r2SCAN+rVV10 gives the reaction Ga-O + H2O → Ga-OH + H-O of one molecule with one Ga-O bond in amorphous InGaZnO4 (at one 1.84 Å bond picked for a low transition state and for a low product, with the attacked Ga bonded to 4 O, and the leaving O to 2 Ga and 1 Zn at angles of 111° and 123° to the bond, before the molecule comes) (remark: a learned potential made the glass) an atoms-in-molecules (AIM) charge on the Ga undergoing attack of 1.89 e and a partial charge (Bader) on the leaving O of -1.30 e.

r2SCAN+rVV10 gives the reaction Ga-O + HBr → Ga-Br + H-O of one molecule with one Ga-O bond in a-Ga₂O₃ (at one 1.79 Å bond picked for a low transition state and for a low product, with the attacked Ga bonded to 4 O, and the leaving O to 2 Ga at an angle of 103° to the bond, in the product) (remark: a learned potential made the glass; other bonds change too; the molecule falls apart with no barrier; the attacked bond doesn't fully break) an atoms-in-molecules (AIM) charge on the Ga undergoing attack of 1.92 e, a partial charge (Bader) on the leaving O of -1.28 e, a Bader charge on the Br atom of the molecule of -0.61 e and a partial charge (Bader) on the transferred H of 0.63 e.